Computed values

monoclinic AlVO4 [#13] / r2SCAN meta-GGA / ΔH_f -2.80 eV atom⁻¹
rhombohedral Al4SiGe3O14 [#166] / WC (remark: doubtful: it includes the strain energy of another functional's geometry) / ΔH_f -2.29 eV atom⁻¹
BaAuP [I41md] / PET-OMat-S (machine-learned potential) (remark: without LO-TO splitting) / highest-frequency Γ mode without LO–TO splitting 259 cm^-1
tetragonal Cs2GeF2Cl4 [#139], at 3 GPa / HSE06+BSE / binding energy of the lowest zero-momentum exciton 1.357 eV / refractive index at 589 nm including excitonic effects 1.792
Ti2Nb3CN4 [P-6m2] / DFT (PBEsol) / V/N 10.4 Å^3/atom
hexagonal Ni3Ge [#194], under uniaxial strain of +2.4% in the [1-100] direction / DFT-LDA / V/N 10.7 Å^3/atom
CaCl2 [Fm-3m] / DFT (PBEsol) / ε_∞ (isotropic average) 3.223 / directionally averaged long-wavelength refractive index 1.795 / double refraction (n_e − n_o) 0.000 [experiment: CaCl2 (hydrophilite, Pnnm): refractive index = 1.605 (at 589 nm)]
orthorhombic TaAu [#51] / PET-OMat-S (machine-learned potential) / V/N 17.6 Å^3/atom
Mg2CdHgZnSe5 [Cm] / SevenNet-l3i5 (machine-learned potential) / Hill-averaged shear modulus G_H 16.41 GPa / E_VRH 43.95 GPa / Hill-averaged Poisson ratio 0.339 / longitudinal sound velocity v_l (polycrystalline) 3.694 km/s / transverse acoustic velocity v_T in polycrystalline form 1.823 km/s / Debye temperature from elastic wave velocities 201.5 K
tetragonal CuFeI4 [#82] / HSE06 hybrid DFT (remark: not the ground state) / largest on-site spin moment 3.831 μB
rhombohedral Li2YO6I [#148] / mBJ (remark: doubtful) / hole eff. mass (directional harmonic avg.) 3.760 mₑ
orthorhombic TiMo2Ru [#71], at the lattice parameters of TiV2Ru / HSE06 hybrid DFT / computed E_gap 0.00 eV
trigonal Hf6N2O [#162], at 5 GPa / DFT (PBEsol) / computed E_gap 0.00 eV
Sn3SiGe4 [Cm], +1.5% uniaxial strain along [001] / DFT (PBEsol) (remark: without LO-TO splitting) / highest-frequency Γ mode without LO–TO splitting 330 cm^-1
tetragonal ZrTa2Nb3 [#123] / DFT (PBEsol) / single-crystal elastic constant C33 221.2 GPa / single-crystal elastic constant C44 33.97 GPa / Drude plasma energy ħω_p averaged over directions 6.603 eV / ω_p (basal plane) 7.166 eV / Drude ħω_p (c-axis component) 5.301 eV / orientation-averaged ρλ product 5.329 10⁻¹⁶ Ω m²
hexagonal LiIBr2 [#194] / DFT (PBEsol) (remark: doubtful) / low-frequency dielectric constant 12.3